Calculated properties

r2SCAN gives B2BiO6Sr (C2/c) an imaginary part of the dielectric constant due to interband transitions at 3 eV of 1.4 and an imaginary part of the dielectric constant due to interband transitions at 5 eV of 0.91.
r²SCAN+U gives CuFe3O12Sr4 (Im-3m) an imaginary part of the dielectric constant due to interband transitions at 0.5 eV of 22, an imaginary part of the dielectric constant due to interband transitions at 0.75 eV of 7.8, an imaginary part of the dielectric constant due to interband transitions at 1 eV of 5.7, an imaginary part of the dielectric constant due to interband transitions at 1.25 eV of 5.9, an imaginary part of the dielectric constant due to interband transitions at 1.5 eV of 6.5 and an imaginary part of the dielectric constant due to interband transitions at 2 eV of 3.3.
r2SCAN predicts that Sc5NiGa4 (P4/mmm) has an imaginary part of the dielectric constant due to interband transitions at 3 eV of 17 and an imaginary part of the dielectric constant due to interband transitions at 5 eV of 8.5.
r2SCAN gives CaCu2Ge2Y (P-3m1) an imaginary part of the dielectric constant due to interband transitions at 0.5 eV of 28, an imaginary part of the dielectric constant due to interband transitions at 0.75 eV of 31, an imaginary part of the dielectric constant due to interband transitions at 1 eV of 32, an imaginary part of the dielectric constant due to interband transitions at 1.25 eV of 37, an imaginary part of the dielectric constant due to interband transitions at 1.5 eV of 23 and an imaginary part of the dielectric constant due to interband transitions at 2 eV of 15.
r2SCAN gives Ca2In6Pd (P-3m1) an imaginary part of the dielectric constant due to interband transitions at 3 eV of 12 and an imaginary part of the dielectric constant due to interband transitions at 5 eV of 4.7.
r2SCAN predicts that ScYZn17 (R3m) has an imaginary part of the dielectric constant due to interband transitions at 3 eV of 24 and an imaginary part of the dielectric constant due to interband transitions at 5 eV of 5.1.
r2SCAN predicts that Mg2Zn2In (P4/mbm) has an imaginary part of the dielectric constant due to interband transitions at 0.5 eV of 41, an imaginary part of the dielectric constant due to interband transitions at 0.75 eV of 25, an imaginary part of the dielectric constant due to interband transitions at 1 eV of 52, an imaginary part of the dielectric constant due to interband transitions at 1.25 eV of 83, an imaginary part of the dielectric constant due to interband transitions at 1.5 eV of 43 and an imaginary part of the dielectric constant due to interband transitions at 2 eV of 15.
r2SCAN predicts that CuFeRh2 (Fm-3m) has an imaginary part of the dielectric constant due to interband transitions at 0.5 eV of 116, an imaginary part of the dielectric constant due to interband transitions at 0.75 eV of 78, an imaginary part of the dielectric constant due to interband transitions at 1 eV of 52, an imaginary part of the dielectric constant due to interband transitions at 1.25 eV of 47, an imaginary part of the dielectric constant due to interband transitions at 1.5 eV of 39 and an imaginary part of the dielectric constant due to interband transitions at 2 eV of 33.
r2SCAN gives MgRh4Sc3 (R-3m) an imaginary part of the dielectric constant due to interband transitions at 0.5 eV of 39, an imaginary part of the dielectric constant due to interband transitions at 0.75 eV of 51, an imaginary part of the dielectric constant due to interband transitions at 1 eV of 51, an imaginary part of the dielectric constant due to interband transitions at 1.25 eV of 32, an imaginary part of the dielectric constant due to interband transitions at 1.5 eV of 20 and an imaginary part of the dielectric constant due to interband transitions at 2 eV of 11.
r2SCAN predicts that GePtSn2Sr (I4mm) has an imaginary part of the dielectric constant due to interband transitions at 3 eV of 15 and an imaginary part of the dielectric constant due to interband transitions at 5 eV of 6.2.
r2SCAN gives HfNi4Cu (F-43m) an imaginary part of the dielectric constant due to interband transitions at 3 eV of 13 and an imaginary part of the dielectric constant due to interband transitions at 5 eV of 10.
r2SCAN gives Ca4PdAu (P4/mmm) an imaginary part of the dielectric constant due to interband transitions at 0.5 eV of 39, an imaginary part of the dielectric constant due to interband transitions at 0.75 eV of 31, an imaginary part of the dielectric constant due to interband transitions at 1 eV of 24, an imaginary part of the dielectric constant due to interband transitions at 1.25 eV of 29, an imaginary part of the dielectric constant due to interband transitions at 1.5 eV of 27 and an imaginary part of the dielectric constant due to interband transitions at 2 eV of 12.
r2SCAN gives Cu2InPt8 (C2/m) an imaginary part of the dielectric constant due to interband transitions at 0.5 eV of 120, an imaginary part of the dielectric constant due to interband transitions at 0.75 eV of 78, an imaginary part of the dielectric constant due to interband transitions at 1 eV of 63, an imaginary part of the dielectric constant due to interband transitions at 1.25 eV of 52, an imaginary part of the dielectric constant due to interband transitions at 1.5 eV of 44 and an imaginary part of the dielectric constant due to interband transitions at 2 eV of 26.
r²SCAN+rVV10 gives La3Sb5Zr (P63/mcm) an imaginary part of the dielectric constant due to interband transitions at 0.5 eV of 24, an imaginary part of the dielectric constant due to interband transitions at 0.75 eV of 17, an imaginary part of the dielectric constant due to interband transitions at 1 eV of 14, an imaginary part of the dielectric constant due to interband transitions at 1.25 eV of 18, an imaginary part of the dielectric constant due to interband transitions at 1.5 eV of 17 and an imaginary part of the dielectric constant due to interband transitions at 2 eV of 18.
r2SCAN predicts that CaIn2La (Fm-3m) has an imaginary part of the dielectric constant due to interband transitions at 3 eV of 5.9 and an imaginary part of the dielectric constant due to interband transitions at 5 eV of 5.5.
r2SCAN predicts that Fe3TaV2 (P4/mmm) has an imaginary part of the dielectric constant due to interband transitions at 3 eV of 22 and an imaginary part of the dielectric constant due to interband transitions at 5 eV of 9.9.
r2SCAN gives Ga4Ir3Ni (I4/mmm) an imaginary part of the dielectric constant due to interband transitions at 3 eV of 13 and an imaginary part of the dielectric constant due to interband transitions at 5 eV of 7.1.
r2SCAN predicts that Co3MnTa2 (R-3m) has an imaginary part of the dielectric constant due to interband transitions at 0.5 eV of 94, an imaginary part of the dielectric constant due to interband transitions at 0.75 eV of 54, an imaginary part of the dielectric constant due to interband transitions at 1 eV of 49, an imaginary part of the dielectric constant due to interband transitions at 1.25 eV of 50, an imaginary part of the dielectric constant due to interband transitions at 1.5 eV of 46 and an imaginary part of the dielectric constant due to interband transitions at 2 eV of 29.
r2SCAN gives YMg2Ru (Cmcm) an imaginary part of the dielectric constant due to interband transitions at 0.5 eV of 59, an imaginary part of the dielectric constant due to interband transitions at 0.75 eV of 53, an imaginary part of the dielectric constant due to interband transitions at 1 eV of 30, an imaginary part of the dielectric constant due to interband transitions at 1.25 eV of 21, an imaginary part of the dielectric constant due to interband transitions at 1.5 eV of 21 and an imaginary part of the dielectric constant due to interband transitions at 2 eV of 18.
r2SCAN predicts that MnTa2 (Cmcm) has an imaginary part of the dielectric constant due to interband transitions at 0.5 eV of 29, an imaginary part of the dielectric constant due to interband transitions at 0.75 eV of 35, an imaginary part of the dielectric constant due to interband transitions at 1 eV of 36, an imaginary part of the dielectric constant due to interband transitions at 1.25 eV of 37, an imaginary part of the dielectric constant due to interband transitions at 1.5 eV of 37 and an imaginary part of the dielectric constant due to interband transitions at 2 eV of 33.
r2SCAN predicts that Mo2RuV3 (P4/mmm) has an imaginary part of the dielectric constant due to interband transitions at 3 eV of 26 and an imaginary part of the dielectric constant due to interband transitions at 5 eV of 14.
r2SCAN gives IrPdSi2Y (I-4m2) an imaginary part of the dielectric constant due to interband transitions at 0.5 eV of 65, an imaginary part of the dielectric constant due to interband transitions at 0.75 eV of 44, an imaginary part of the dielectric constant due to interband transitions at 1 eV of 30, an imaginary part of the dielectric constant due to interband transitions at 1.25 eV of 30, an imaginary part of the dielectric constant due to interband transitions at 1.5 eV of 25 and an imaginary part of the dielectric constant due to interband transitions at 2 eV of 15.
r2SCAN predicts that Ag2LaZn5 (Immm) has an imaginary part of the dielectric constant due to interband transitions at 3 eV of 7.5 and an imaginary part of the dielectric constant due to interband transitions at 5 eV of 5.5.
r2SCAN predicts that CrMoNb2 (Imma) has an imaginary part of the dielectric constant due to interband transitions at 0.5 eV of 82, an imaginary part of the dielectric constant due to interband transitions at 0.75 eV of 49, an imaginary part of the dielectric constant due to interband transitions at 1 eV of 39, an imaginary part of the dielectric constant due to interband transitions at 1.25 eV of 36, an imaginary part of the dielectric constant due to interband transitions at 1.5 eV of 34 and an imaginary part of the dielectric constant due to interband transitions at 2 eV of 30.
r2SCAN gives B2CNi2Tm (I4/mmm) an imaginary part of the dielectric constant due to interband transitions at 0.5 eV of 12, an imaginary part of the dielectric constant due to interband transitions at 0.75 eV of 16, an imaginary part of the dielectric constant due to interband transitions at 1 eV of 23, an imaginary part of the dielectric constant due to interband transitions at 1.25 eV of 20, an imaginary part of the dielectric constant due to interband transitions at 1.5 eV of 19 and an imaginary part of the dielectric constant due to interband transitions at 2 eV of 18.
r2SCAN predicts that AuSi3SrY (Fmmm) has an imaginary part of the dielectric constant due to interband transitions at 0.5 eV of 19, an imaginary part of the dielectric constant due to interband transitions at 0.75 eV of 15, an imaginary part of the dielectric constant due to interband transitions at 1 eV of 11, an imaginary part of the dielectric constant due to interband transitions at 1.25 eV of 7.1, an imaginary part of the dielectric constant due to interband transitions at 1.5 eV of 11 and an imaginary part of the dielectric constant due to interband transitions at 2 eV of 17.
r2SCAN gives Ba3Zn8Al3 (Immm) an imaginary part of the dielectric constant due to interband transitions at 3 eV of 12 and an imaginary part of the dielectric constant due to interband transitions at 5 eV of 4.2.
r2SCAN gives CaLaPt2Si2 (P-3m1) an imaginary part of the dielectric constant due to interband transitions at 3 eV of 5.1 and an imaginary part of the dielectric constant due to interband transitions at 5 eV of 5.3.
r2SCAN gives PdPt15Cu4 (P4/mmm) an imaginary part of the dielectric constant due to interband transitions at 0.5 eV of 152, an imaginary part of the dielectric constant due to interband transitions at 0.75 eV of 100, an imaginary part of the dielectric constant due to interband transitions at 1 eV of 57, an imaginary part of the dielectric constant due to interband transitions at 1.25 eV of 36, an imaginary part of the dielectric constant due to interband transitions at 1.5 eV of 29 and an imaginary part of the dielectric constant due to interband transitions at 2 eV of 21.
r2SCAN gives HfLaZn2 (P4/mmm) an imaginary part of the dielectric constant due to interband transitions at 3 eV of 14 and an imaginary part of the dielectric constant due to interband transitions at 5 eV of 5.1.
r2SCAN predicts that La3NiPd3 (Imm2) has an imaginary part of the dielectric constant due to interband transitions at 0.5 eV of 61, an imaginary part of the dielectric constant due to interband transitions at 0.75 eV of 39, an imaginary part of the dielectric constant due to interband transitions at 1 eV of 23, an imaginary part of the dielectric constant due to interband transitions at 1.25 eV of 21, an imaginary part of the dielectric constant due to interband transitions at 1.5 eV of 23 and an imaginary part of the dielectric constant due to interband transitions at 2 eV of 19.
r2SCAN gives bcc Ag an imaginary part of the dielectric constant due to interband transitions at 0.5 eV of 0.00, an imaginary part of the dielectric constant due to interband transitions at 0.75 eV of 0.00, an imaginary part of the dielectric constant due to interband transitions at 1 eV of 0.00, an imaginary part of the dielectric constant due to interband transitions at 1.25 eV of 0.00, an imaginary part of the dielectric constant due to interband transitions at 1.5 eV of 0.00 and an imaginary part of the dielectric constant due to interband transitions at 2 eV of 0.00.